Simulation summary

| Compound | Space group | Functional | Result |
|---|---|---|---|
| ScTaN2 | P63/mmc | GGA-PBE | formation energy -1.64 eV/atom |
| Lu5In3 | P63/mcm | GGA-PBE | formation energy -0.33 eV/atom |
| antiperovskite Ba3SnO | Pm-3m | r2SCAN+rVV10 | bulk modulus 43 GPa; shear modulus 29 GPa; Young's modulus 71 GPa |
| MnFeCo4Ge2 | R-3m | r²SCAN | largest atomic moment 3.31 μB; magnetisation 1.39 T; size of the spin polarisation at Fermi level 100 %; lead of parallel spins over the best other order 181 meV per magnetic atom |